Relaxed structures from a DFT study of Hf on Zr's site next to interstitial O in ZrO2 (P21/c)

They can include metastable forms, forms that only their symmetry keeps from distorting, and reference structures, such as a clean host or a free molecule. Many lattices were held, and may come from another functional. Learned potentials proposed many of the starting structures, and made any amorphous part.

A supercell with the defect (1 Hf, 97 O and 47 Zr atoms, charge -1, net moment 1 μB), relaxed in HSE06:
145
Lattice="-4.2917 -10.4497 -5.2508 4.2917 -10.4497 5.2508 -11.1685 5.2249 5.2802" pbc="T T T"
Zr -3.391 -10.214 -3.713
O -4.971 -9.104 -2.73
O -4.507 -11.787 -2.49
O -4.502 -6.562 -2.497
O -2.614 -9.53 -1.851
O -2.606 -14.771 -1.847
O -7.845 -9.646 -1.811
O -2.6 -4.329 -1.827
Zr -6.076 -10.671 -1.505
Zr -6.123 -5.411 -1.492
Zr -3.808 -13.277 -1.106
Hf -9.02 -8.111 -1.127
Zr -3.847 -8.045 -1.087
O -7.118 -7.261 -1.059
O -2.106 -17.378 -0.778
O -7.262 -12.187 -0.783
O -2.109 -12.146 -0.791
O -12.414 -6.936 -0.762
O -2.103 -6.945 -0.785
O -0.227 -19.616 -0.099
O -5.381 -14.4 -0.126
O -0.209 -14.392 -0.136
O -10.554 -9.204 -0.121
O -5.377 -9.202 -0.103
O -0.211 -9.177 -0.144
O -10.506 -3.981 -0.141
O -0.224 -3.963 -0.117
O -5.343 -3.916 -0.114
O -4.936 -11.725 0.139
O -10.073 -6.556 0.135
O -4.874 -6.518 0.133
O -7.372 -5.668 0.188
O -8.224 -8.742 0.74
O -3.039 -13.957 0.75
O -3.033 -8.752 0.789
O -13.337 -3.522 0.809
O -3.035 -3.518 0.806
O -8.248 -3.416 0.853
Zr -1.353 -18.037 1.131
Zr -6.5 -12.836 1.113
Zr -1.343 -12.831 1.104
Zr -11.651 -7.612 1.139
Zr -1.337 -7.62 1.091
Zr -6.573 -7.533 1.066
Zr -11.613 -2.425 1.128
Zr -6.489 -2.391 1.12
Zr -1.338 -2.395 1.114
Zr 0.91 -15.467 1.54
Zr -4.25 -15.422 1.509
Zr -9.4 -10.22 1.533
Zr -4.266 -10.206 1.531
Zr 0.914 -10.234 1.537
Zr -9.23 -5.104 1.515
Zr -4.256 -5.01 1.527
Zr 0.908 -5.013 1.523
Zr -4.244 0.211 1.526
O -2.537 -16.516 1.814
O -2.55 -11.355 1.85
O -7.694 -11.338 1.849
O -2.532 -6.128 1.843
O -2.531 -0.893 1.834
O -12.869 -6.133 1.858
O -7.679 -0.875 1.852
O -7.911 -6.517 2.286
O -5.831 -14.329 2.496
O -0.646 -14.324 2.507
O -10.961 -9.121 2.512
O -5.816 -9.074 2.515
O -0.647 -9.108 2.495
O -10.909 -3.924 2.492
O -5.832 -3.903 2.513
O -0.651 -3.887 2.507
O -5.822 1.35 2.51
O -5.344 -17.02 2.768
O -10.507 -11.794 2.779
O -5.369 -11.778 2.769
O -0.21 -11.787 2.764
O -10.56 -6.586 2.787
O -0.201 -6.568 2.752
O -5.378 -6.529 2.76
O -10.498 -1.368 2.772
O -5.369 -1.364 2.762
O -3.464 -14.657 3.327
O -8.63 -14.778 3.441
O -8.621 -9.517 3.424
O -3.48 -9.537 3.42
O 1.677 -9.534 3.437
O -8.572 -4.324 3.401
O -3.484 -4.33 3.424
O -8.631 0.896 3.439
Zr -6.929 -10.655 3.745
Zr -1.775 -10.672 3.732
Zr -12.075 -5.437 3.736
Zr -1.774 -5.447 3.725
Zr -6.935 -0.243 3.746
Zr -6.914 -15.899 3.75
Zr -12.068 -10.665 3.755
Zr -6.93 -5.509 3.82
Zr -12.069 -0.245 3.755
Zr -9.811 -2.875 4.141
Zr -9.825 -13.28 4.189
Zr -4.685 -13.262 4.162
Zr 0.488 -13.287 4.155
Zr -4.69 -8.061 4.151
Zr 0.479 -8.051 4.16
Zr -9.807 -8.037 4.189
Zr -4.685 -2.852 4.164
Zr -9.825 2.382 4.19
O -8.114 -12.163 4.48
O 2.186 -12.158 4.493
O -2.971 -12.141 4.488
O -2.981 -6.932 4.467
O -8.119 -1.728 4.485
O -8.203 -6.848 4.715
O -1.092 -9.172 5.126
O -6.25 -9.171 5.151
O -6.234 -3.964 5.178
O -10.941 -11.716 5.408
O -5.796 -11.708 5.394
O -0.632 -11.71 5.384
O -10.955 -6.488 5.423
O -5.788 -6.515 5.421
O -0.649 -6.488 5.373
O -10.932 -1.279 5.399
O -5.789 -1.283 5.4
O -10.941 3.956 5.417
O -3.911 -8.739 6.045
O -9.039 -3.553 6.049
O -9.05 -8.776 6.082
O 1.227 -8.715 6.074
O -3.91 -3.519 6.06
O -9.061 1.702 6.068
Zr -7.369 -7.619 6.439
Zr -2.207 -7.611 6.35
Zr -7.351 -2.401 6.383
Zr -5.103 -10.227 6.793
Zr -5.104 -5.002 6.815
O -8.541 -11.381 7.123
O -3.396 -6.129 7.105
O -8.553 -0.917 7.117
O -8.58 -6.151 7.212
O -6.663 -9.131 7.798
O -6.674 -3.885 7.797
O -6.22 -6.571 8.049
Zr -7.785 -5.444 9.041
